DFT results

With r2SCAN+rVV10, we obtain for antipolar Pbca-HfO2 with 6.25% of the host cations replaced by silicon (clamped to the polar phase's (111) plane at -2% biaxial strain, in its own lowest orientation, one quasi-random Hf30Si2O64 cell) (remark: not checked against measurements) an energy relative to the polar Pca21 film of -1.4 meV per formula unit.

With r2SCAN+rVV10//rev-vdW-DF2, we obtain for the surface reaction CH2C(CH2)NC(CH3)NC(CH2)CH2* → CH2C(CH)NC(CH3)NC(CH2)CH2* + H* on the Ni-terminated δ-Ni2Si(100) surface (axes b < a < c) (remark: the same calculation in rev-vdW-DF2 missed its lab check) an activation barrier from the adsorbed reactant of 0.81 eV.

With DFT-HSE06, we obtain for LiLaGe2 (lithium lanthanum germanide) (#62) (r2SCAN structure, axes b < a < c) a ballistic conductance per area (across the (111) plane) of 0.186 ×10¹⁵ S/m².

With DFT-r2SCAN, we obtain for the complex formed by F at the O position and a vacant O site (F_{O}–Va_{O}) in monoclinic zirconium(IV) oxide (charge -1, on the O site with 4 Zr at 2.15 to 2.27 Å and the O site with 3 Zr at 2.05 to 2.16 Å) (remark: such values missed their lab check) an initial-state O 1s binding-energy shift from the perfect crystal (one atom 2.0 Å from the defect's centre) of -0.01 eV, an initial-state O 1s binding-energy shift from the perfect crystal (one atom 2.1 Å from the defect's centre) of -0.09 eV, an initial-state O 1s binding-energy shift from the perfect crystal (one atom 2.9 Å from the defect's centre) of -0.12 eV, an initial-state O 1s binding-energy shift from the perfect crystal (one atom 3.0 Å from the defect's centre) of -0.31 eV, an initial-state O 1s binding-energy shift from the perfect crystal (one atom 3.2 Å from the defect's centre) of -0.14 eV and an initial-state O 1s binding-energy shift from the perfect crystal (one atom 3.3 Å from the defect's centre) of -0.03 eV.